r2SCAN+rVV10 predicts that a neutral cobalt interstitial in HfCoNiSi3 (R3m) (24-atom cell) has a density of states N(E) averaged over approximately EF ± 0.4 eV of 0.321 states/eV per atom. rVV10 gives substitutional chlorine on the tellurium site (site 6 of 7) in ScGeSb3Te7 (P3m1) (1 in 28) a substitution energy E_sub of -0.7 eV.